Computed values

GeO₂ layer on the (001) surface of germanium, Ge atom (bonded to 4 O at 1.71 to 1.91 Å; 3.2 Å from the defect's centre; 3.2 Å into the amorphous GeO2 from the interface) at an O vacancy (charge 0; 4.9 Å into the amorphous GeO2 from the interface) in a stack by HSE06 hybrid DFT (remark: one small model of the interface; atoms move off their sites) -> IAO partial charge on Ge in the ground state 1.66 e